* SrNb2O6 [Pnma], (110) surface: r2SCAN surface formation energy 1.00 J m-2
* Rb2N2Cl [C2/m], (1 0 1) surface plane: r2SCAN+rVV10 surface formation energy 0.28 J m-2
* ordered Sn0.75Ge0.25Te [R3m], (10-14) surface plane: r2SCAN+rVV10 surface formation energy 0.39 J m-2
* Ca3Al3N5 [P-1], (-1 2 1) surface plane: r2SCAN surface formation energy 1.27 J m-2
* Sr2Rh6P5 [I4/mmm], (0 0 1) surface plane: r2SCAN surface formation energy 0.77 J m-2
* CuAu-type In0.5Ga0.5P, (2 1 0) surface plane: r2SCAN surface formation energy 0.92 J m-2
* Na2Ga2GeS6 [Fdd2], (0 1 1) surface plane: r2SCAN surface formation energy 0.43 J m-2
* TiWN2 [P4/mmm], (1 0 0) surface plane: r2SCAN (remark: perhaps lowered by a distortion) surface formation energy 1.40 J m-2